hexagonal KLa2S3 (space group P63/mmc, #194); r2SCAN+rVV10; calculated band gap 0.0 eV
orthorhombic MgCO3 (space group Pnma, #62); HSE06; calculated band gap 6.7 eV